Calculated properties

compound, space group, theory, result
CsLi2Cl3, #115, LDA, elastic constant C13 24.29 GPa; elastic constant C33 33.03 GPa; elastic constant C44 17.08 GPa; ν (Hill average) 0.316; polycrystalline longitudinal sound velocity 3.793 km/s; polycrystalline transverse sound velocity 1.969 km/s
ZrMn6GaSn5, P-6m2, PBEsol, elastic constant C13 55.31 GPa; elastic constant C33 279.4 GPa; elastic constant C44 67.85 GPa; largest single-site spin moment (m_max) 2.294 μ_B; ν (Hill average) 0.235; polycrystalline longitudinal sound velocity 5.388 km/s
Ag2Ni, #164, SOGGA11, elastic constant C13 64.29 GPa; elastic constant C33 161.8 GPa; elastic constant C44 27.53 GPa; ν (Hill average) 0.345; polycrystalline longitudinal sound velocity 3.955 km/s; polycrystalline transverse sound velocity 1.926 km/s
LiLaSe2, #166, r2SCAN, elastic constant C13 21.27 GPa; elastic constant C33 52.41 GPa; elastic constant C44 15.04 GPa; ν (Hill average) 0.284; polycrystalline longitudinal sound velocity 3.655 km/s; polycrystalline transverse sound velocity 2.007 km/s
Ti4CoCu8Al3, P4/mmm, PBEsol, elastic constant C13 134.2 GPa; elastic constant C33 177.2 GPa; elastic constant C44 106.3 GPa; largest single-site spin moment (m_max) 1.279 μ_B; ν (Hill average) 0.325; polycrystalline longitudinal sound velocity 5.756 km/s
BaIrCu2, #166, r2SCAN, elastic constant C13 21.60 GPa; elastic constant C33 116.9 GPa; elastic constant C44 8.54 GPa; ν (Hill average) 0.353
Y2O, P-3m1, r2SCAN, elastic constant C13 50.43 GPa; elastic constant C33 148.7 GPa; elastic constant C44 22.76 GPa; ν (Hill average) 0.303; polycrystalline longitudinal sound velocity 5.126 km/s; polycrystalline transverse sound velocity 2.725 km/s
TaCuGa2, #123, PBEsol, elastic constant C13 114.8 GPa; elastic constant C33 265.0 GPa; elastic constant C44 87.07 GPa; ν (Hill average) 0.284; polycrystalline longitudinal sound velocity 4.972 km/s; polycrystalline transverse sound velocity 2.732 km/s
Ca3SeTe2, P-3m1, AM05, elastic constant C13 28.07 GPa; elastic constant C33 70.11 GPa; elastic constant C44 33.94 GPa; ν (Hill average) 0.233; polycrystalline longitudinal sound velocity 4.284 km/s; polycrystalline transverse sound velocity 2.527 km/s
Mo2Se3Te, R3m, r²SCAN+rVV10, elastic constant C13 13.97 GPa; elastic constant C33 42.87 GPa; elastic constant C44 15.38 GPa; ν (Hill average) 0.221
CoNi12Ag3, #123, PBEsol, elastic constant C13 166.5 GPa; elastic constant C33 265.6 GPa; elastic constant C44 116.4 GPa; largest single-site spin moment (m_max) 1.819 μ_B; ν (Hill average) 0.317; polycrystalline longitudinal sound velocity 5.641 km/s
Au3Cu, #139, HSE06, elastic constant C13 126.3 GPa; elastic constant C33 170.2 GPa; elastic constant C44 39.46 GPa; ν (Hill average) 0.418